Simulation summary

Calculations on Y5Ni2Pd in I4/mcm, no. 140 with r²SCAN yield a Drude plasma energy ħΩ_p of 2.06 eV, a r.m.s. Fermi speed of 2.08 ×10⁵ m/s, a product of electrical resistivity ρ and carrier mean free path λ of 26.1 ×10⁻¹⁶ Ω m², a minimum plasma frequency of 2.05 eV, a highest plasma frequency ωp in any direction of 2.08 eV and a ρ0λ along the best axis of 26.1 ×10⁻¹⁶ Ω m².

With r²SCAN, we obtain for TlCu2Se2 in I4/mmm, no. 139 a Drude plasma energy ħΩ_p of 3.03 eV, a r.m.s. Fermi speed of 4.13 ×10⁵ m/s, a product of electrical resistivity ρ and carrier mean free path λ of 23.0 ×10⁻¹⁶ Ω m², a minimum plasma frequency of 1.85 eV, a highest plasma frequency ωp in any direction of 3.47 eV and a ρ0λ along the best axis of 17.4 ×10⁻¹⁶ Ω m².

Calculations on ordered Sr0.5Ca0.5Si in Amm2, no. 38 with r²SCAN yield a Drude plasma energy ħΩ_p of 2.47 eV, a r.m.s. Fermi speed of 4.41 ×10⁵ m/s, a product of electrical resistivity ρ and carrier mean free path λ of 37.7 ×10⁻¹⁶ Ω m², a minimum plasma frequency of 1.72 eV, a highest plasma frequency ωp in any direction of 3.04 eV and a ρ0λ along the best axis of 27.1 ×10⁻¹⁶ Ω m².

Calculations on CrIrO4 in I41md, no. 109 with r2SCAN+U yield a Drude plasma energy ħΩ_p of 1.26 eV, a r.m.s. Fermi speed of 1.42 ×10⁵ m/s, a product of electrical resistivity ρ and carrier mean free path λ of 48.1 ×10⁻¹⁶ Ω m², a minimum plasma frequency of 1.06 eV, a highest plasma frequency ωp in any direction of 1.35 eV and a ρ0λ along the best axis of 43.5 ×10⁻¹⁶ Ω m².

With r²SCAN, we obtain for ScMg2Zn6 in P6/mmm, no. 191 a Drude plasma energy ħΩ_p of 5.48 eV, a r.m.s. Fermi speed of 6.43 ×10⁵ m/s, a product of electrical resistivity ρ and carrier mean free path λ of 11.4 ×10⁻¹⁶ Ω m², a minimum plasma frequency of 4.95 eV, a highest plasma frequency ωp in any direction of 6.42 eV and a ρ0λ along the best axis of 8.84 ×10⁻¹⁶ Ω m².

With r²SCAN, we obtain for MgPdCuIn in F-43m a Drude plasma energy ħΩ_p of 8.20 eV, a r.m.s. Fermi speed of 12.1 ×10⁵ m/s and a product of electrical resistivity ρ and carrier mean free path λ of 8.90 ×10⁻¹⁶ Ω m².

Calculations on Ti4GaC2Se in P-6m2, no. 187 with r²SCAN yield a Drude plasma energy ħΩ_p of 3.04 eV, a r.m.s. Fermi speed of 4.26 ×10⁵ m/s, a product of electrical resistivity ρ and carrier mean free path λ of 23.3 ×10⁻¹⁶ Ω m², a minimum plasma frequency of 2.30 eV, a highest plasma frequency ωp in any direction of 3.35 eV and a ρ0λ along the best axis of 19.1 ×10⁻¹⁶ Ω m².

Calculations on LaGaSn in Cc, no. 9 with r²SCAN yield a Drude plasma energy ħΩ_p of 0.94 eV, a r.m.s. Fermi speed of 3.91 ×10⁵ m/s, a product of electrical resistivity ρ and carrier mean free path λ of 236 ×10⁻¹⁶ Ω m², a minimum plasma frequency of 0.89 eV, a highest plasma frequency ωp in any direction of 1.02 eV and a ρ0λ along the best axis of 226 ×10⁻¹⁶ Ω m².